compound, symmetry, method, "minimum optical mode frequency at Γ from a machine-learning force field (MLFF, imaginary modes negative) [1/cm]", MLIP highest zone-center phonon frequency without the non-analytical correction [1/cm], "lowest cell-doubling zone-boundary phonon frequency (MLIP, imaginary modes shown as negative) [1/cm]", "MLIP minimum phonon frequency ω_min (negative if imaginary, otherwise 0) [1/cm]", highest phonon frequency from a machine-learned interatomic potential [1/cm], first moment of the normalised phonon DOS from a machine-learned potential [1/cm]
BeY6I12, "R-3, no. 148", "a learned potential, harmonic, on a structure that the potential relaxed and DFT didn't", 37, 477, 24, 0, 490, 115